Task: estimate the HSE06 result for tetragonal GaTiSc2 (space group P4/mmm).
Answer: lowest optical-branch frequency at the BZ center (negative for an imaginary mode) 152.4 1/cm

Task: estimate the PBEsol result for orthorhombic hafnium zirconate (space group Cmmm) (remark: without LO-TO splitting).
Answer: maximum zone-center phonon frequency (no LO-TO splitting) 784 1/cm

Q: What does SOGGA11 give for trigonal SnCaSeO6 (space group P312)?
A: The ⟨ε_∞⟩ is 3.301, the polarization-averaged long-wavelength refractive index is 1.817 and the birefringence Δn (n_e − n_o) is -0.196.

Task: estimate the AFQMC result for rock salt baria (space group Fm-3m) (at 2 GPa).
Answer: compression modulus 83 GPa
In experiments on BaO (rock salt, Fm-3m) at ambient pressure, the bulk modulus is 73.97 GPa (296 K, adiabatic, Hill average of single-crystal constants, ultrasonic pulse).

Task: estimate the r2SCAN result for orthorhombic CuPdRuNb (space group Pmmm).
Answer: E_form -0.2 eV atom⁻¹

Task: estimate the HSE06 result for Y2CuAu (space group Fm-3m) (remark: doubtful: it includes the strain energy of another functional's geometry).
Answer: E_form -0.6 eV atom⁻¹

Task: estimate the PBEsol result for tetragonal InNdOSe2 (space group P4/nmm).
Answer: lattice parameter a 3.987 Å, c-axis lattice parameter 13.28 Å, mass per unit volume 6.812 g/cm³, ⟨d_NN⟩ 2.493 Å, shortest O–X distance (X in the first shell) 2.309 Å and longest center-to-vertex distance in the O coordination polyhedron 2.309 Å

Task: estimate the r²SCAN+rVV10 result for cubic In4CdMgO8 (space group F-43m).
Answer: electron effective mass 0.23 m_0

Q: What does HISS give for AgBi3S6 (space group P-1)?
A: The atomic volume is 24 Å3/atom.

Task: estimate the HSE06 result for tetragonal InSr2O4 (space group I4/mmm).
Answer: lowest optical-branch frequency at the BZ center (negative for an imaginary mode) 48.03 1/cm

Task: estimate the PBEsol result for Y4NbV3Si4 (space group I-42m) (remark: doubtful: two programs disagree under PBEsol).
Answer: average DOS within approximately ±0.4 eV of the Fermi level 0.805 states/eV per atom

Task: estimate the PBEsol result for tetragonal EuLaPo2 (space group P4/mmm) (+0.75% shear strain between [001] and [100]).
Answer: ⟨d_NN⟩ 3.269 Å, shortest Eu–X distance (X in the first shell) 3.269 Å and longest center-to-vertex distance in the Eu coordination polyhedron 3.271 Å

Q: What does HSE06 give for tetragonal Ru2HfB2 (space group I4/mmm) (at 12 GPa)?
A: The lowest optical-branch frequency at the BZ center (negative for an imaginary mode) is 135.2 1/cm.

Q: What does SevenNet-0 (machine-learned potential) give for monoclinic Ga2La4Si3Ge3 (space group C2) (remark: doubtful: it relaxed to a cell whose proportions differ from the given one's by over 8%)?
A: The compression modulus is 69 GPa.

Task: estimate the PBEsol result for Hg5SSeTe3 (space group R3m).
Answer: atomic volume 31 Å3/atom

Q: What does SevenNet-l3i5 (machine-learned potential) give for tetragonal FeNb5 (space group P4/mmm)?
A: The C44 is 26.08 GPa, the Poisson's ratio (Voigt–Reuss–Hill average) is 0.429, the speed of sound (longitudinal, polycrystalline) is 5.250 km/s, the v_t (polycrystal) is 1.856 km/s and the elastic-constant Debye temperature T_D is 244.0 K.

Q: What does r2SCAN give for InAl4As4P (space group R3m) (remark: doubtful)?
A: The κ_L,c(300 K) is 10.64 W/(m K).

Q: What does BLYP give for trigonal MoW2Si2C5 (space group P3m1) (remark: doubtful: it includes the strain energy of another functional's geometry)?
A: The E_form is 0.2 eV atom⁻¹.

Task: estimate the PBEsol result for MgZnSeTe (space group R3m).
Answer: E_form -0.8 eV atom⁻¹

Task: estimate the WC result for Ca2MgSe3 (space group P-3m1).
Answer: E_form -1.8 eV atom⁻¹

Task: estimate the PBEsol result for orthorhombic ZnW2Ti3 (space group Cmmm).
Answer: average DOS within approximately ±0.2 eV of the Fermi level 0.959 states/eV per atom, Hill shear modulus 60.63 GPa, E_Hill 162.5 GPa, intraband plasma frequency ω_p (isotropic average) 4.946 eV, direction-averaged resistivity scaling figure of merit (ρ_0λ) 8.284 10⁻¹⁶ Ω m² and Poisson's ratio (Voigt–Reuss–Hill average) 0.340

Task: estimate the SevenNet-l3i5 (machine-learned potential) result for Ba2Ag2S2Se (space group C2/m) (+3% biaxial strain in the (001) plane).
Answer: elastic strain energy 11.57 meV/atom and direction-averaged in-plane stress σ_ip (positive for tension) 2.078 GPa

Q: What does BLYP give for rhombohedral SnPdS2 (space group R-3m) (on the lattice of PdSnSe2)?
A: The average DOS within approximately ±0.2 eV of the Fermi level is 0.926 states/eV per atom and the mean Fermi speed is 4.426 10⁵ m/s.

Q: What does HISS give for tetragonal AgZnZrHf (space group P4mm)?
A: The average DOS within approximately ±0.2 eV of the Fermi level is 0.233 states/eV per atom and the mean Fermi speed is 6.641 10⁵ m/s.